{"formula": "Ba2Ir", "sg": "P6_3mc, No. 186", "xc": "HSE06 hybrid DFT", "formation enthalpy [eV atom⁻¹]": -0.1}
{"formula": "Mg6Pd2Ga", "sg": "P-3m1, No. 164", "xc": "HISS", "calculated bandgap energy [eV]": 0.0}
{"formula": "BeCdSe2", "sg": "Pmc2_1, No. 26", "xc": "r2SCAN meta-GGA", "crystallographic density D_x [g/cm3]": 5.178, "mean NN distance [angstrom]": 2.347, "a [angstrom]": 3.899, "b-axis lattice constant [angstrom]": 7.018, "unit cell dimension c [angstrom]": 6.549, "⟨d⟩ from the Be site to its 4 NNs [angstrom]": 2.272}
{"formula": "BaSrCdSb2", "sg": "Cm", "xc": "HSE06 hybrid DFT", "atomic volume [A^3/atom]": 36}
{"formula": "Zn2ScPd3", "sg": "P4/mmm, No. 123", "xc": "PET-OMAD-S (machine-learned potential)", "remark": "without LO-TO splitting", "maximum zone-center phonon frequency (no LO-TO splitting) [cm⁻¹]": 262}
{"formula": "GaAs", "sg": "P63/mmc", "xc": "PET-OMAD-S (machine-learned potential)", "C44 [GPa]": 9.74, "Poisson's ratio (Voigt–Reuss–Hill average)": 0.428, "polycrystalline longitudinal elastic wave velocity v_l [km s⁻¹]": 3.797, "transverse sound velocity v_t of the polycrystalline aggregate [km s⁻¹]": 1.347, "Debye temperature from elastic constants [K]": 170.8, "measured": "GaAs (F-43m): Poisson's ratio = 0.24, longitudinal speed of sound = 5.24 km/s, transverse speed of sound = 3.35 km/s (single crystal, 300 K, piezoelectrically active shear mode); GaAs (zincblende, F-43m): Debye temperature = 340 K"}
{"formula": "Mg3Ru", "sg": "P6_3/mmc, No. 194", "xc": "DFT-LDA", "calculated bandgap energy [eV]": 0.0}
{"formula": "CsCuSe", "sg": "Cmcm, No. 63", "case": "+2.4% uniaxial strain along [100], other dimensions held", "xc": "PBE0+SOC", "lowest optical-branch frequency at the BZ center (negative for an imaginary mode) [cm⁻¹]": 22.44}
{"formula": "Li2PbGeS3Se", "sg": "Cm, No. 8", "xc": "TASK", "average electron effective mass [mₑ]": 0.46}
{"formula": "TiAuIn", "sg": "F-43m, No. 216", "case": "+1% biaxial strain in the (001) plane", "xc": "r2SCAN0", "calculated bandgap energy [eV]": 1.4}
{"formula": "Be3ZnS3Se", "sg": "R3m", "xc": "r2SCAN+SOC", "remark": "doubtful: it includes the strain energy of another functional's geometry", "formation enthalpy [eV atom⁻¹]": -1.0}
{"formula": "Mg2LuAg", "sg": "F-43m, No. 216", "xc": "SevenNet-l3i5 (machine-learned potential)", "formation enthalpy [eV atom⁻¹]": -0.2}
{"formula": "ordered Ga0.5Al0.5P0.75Sb0.25", "sg": "R3m, No. 160", "xc": "r2SCAN meta-GGA", "formation enthalpy [eV atom⁻¹]": -0.5}
{"formula": "CrCu5", "sg": "Cmmm, No. 65", "xc": "PBEsol+DMFT", "remark": "not the ground state", "long-time d-shell moment in the paramagnet (maximum over sites) [μB]": 4.004, "instantaneous d-shell moment (maximum over sites) [μB]": 4.135}
{"formula": "SiN2", "sg": "Pa-3", "xc": "HSE06+BSE", "binding energy of the lowest Q = 0 exciton [eV]": 0.442, "refractive index n at 589 nm with electron-hole interaction": 2.245}
{"formula": "Ni3N", "sg": "P6_322, No. 182", "case": "-1.2% biaxial strain in the (10-10) plane", "xc": "r2SCAN+rVV10", "atomic volume [A^3/atom]": 9}
{"formula": "AlInSbBi", "sg": "Pmm2", "case": "-2.4% biaxial strain in the (010) plane, other dimensions held", "xc": "PET-OMAD-S+D3(BJ) (machine-learned potential)", "remark": "without LO-TO splitting", "maximum zone-center phonon frequency (no LO-TO splitting) [cm⁻¹]": 326}
{"formula": "LaPdGaSn", "sg": "R3m, No. 160", "xc": "HISS", "electronic density of states near the Fermi level (within about 0.2 eV) [states/eV per atom]": 0.352, "mean Fermi velocity ⟨v_F⟩ [10⁵ m/s]": 7.291}
{"formula": "ordered Sn0.25Ge0.5Si0.25O2", "sg": "P-4, No. 81", "xc": "TASK", "remark": "doubtful", "hole effective mass (harmonic mean over directions) [mₑ]": 4.872}
{"formula": "KZnSb", "sg": "P6_3/mmc, No. 194", "xc": "DFT-LDA", "formation enthalpy [eV atom⁻¹]": -0.4}
{"formula": "ordered In0.5Ga0.25Al0.25As", "sg": "P3m1, No. 156", "case": "on the lattice of In2GaAlP4", "xc": "GGA-PBEsol", "remark": "without LO-TO splitting", "maximum zone-center phonon frequency (no LO-TO splitting) [cm⁻¹]": 398}
{"formula": "CMn2", "sg": "P-3m1, No. 164", "xc": "mBEEF", "electronic density of states near the Fermi level (within about 0.2 eV) [states/eV per atom]": 0.657, "mean Fermi velocity ⟨v_F⟩ [10⁵ m/s]": 3.160, "spin polarisation in the vicinity of the Fermi level [%]": -40.63, "maximum local spin moment [μB]": 2.829}
{"formula": "ScInAl2N4", "sg": "P2/m", "xc": "GGA-PBEsol", "bulk modulus K [GPa]": 224}
{"formula": "InAlN2", "sg": "P-4m2", "case": "at 1.5 GPa", "xc": "PET-MAD-S 1.6 (machine-learned potential)", "atomic volume [A^3/atom]": 13}
{"formula": "InSe", "sg": "C2/m, No. 12", "case": "-4.5% uniaxial strain along [001]", "xc": "r2SCAN+rVV10", "calculated minimum direct band gap [eV]": 1.641, "measured": "unstrained InSe (layered): smallest direct gap = 1.42 eV (optical)"}
{"formula": "ordered AlAs0.5Sb0.5", "sg": "P4/nmm, No. 129", "xc": "HSE06 hybrid DFT", "remark": "doubtful: it includes the strain energy of another functional's geometry", "formation enthalpy [eV atom⁻¹]": 0.0}
{"formula": "V2RhSi2", "sg": "P4/mbm, No. 127", "xc": "HSE06 hybrid DFT", "remark": "doubtful: it includes the strain energy of another functional's geometry", "formation enthalpy [eV atom⁻¹]": -0.7}
{"formula": "ordered Cd0.2Hg0.4Zn0.4S", "sg": "R3m, No. 160", "xc": "HISS+SOC", "calculated minimum direct band gap [eV]": 1.941, "hole effective mass (harmonic mean over directions) [mₑ]": 0.373}
{"formula": "Ni3PtAs8", "sg": "R-3, No. 148", "xc": "SevenNet-l3i5 (machine-learned potential)", "bulk modulus K [GPa]": 124}
{"formula": "Ni2PbO4", "sg": "Fd-3m, No. 227", "xc": "GGA-PBEsol", "remark": "doubtful", "formation enthalpy [eV atom⁻¹]": -0.8}
{"formula": "ordered Cs0.6Li0.4Cl", "sg": "Imm2, No. 44", "xc": "r2SCAN meta-GGA", "remark": "without LO-TO splitting", "maximum zone-center phonon frequency (no LO-TO splitting) [cm⁻¹]": 409}
{"formula": "Li2BeGeSe4", "sg": "I-4", "xc": "r2SCAN meta-GGA", "formation enthalpy [eV atom⁻¹]": -0.9}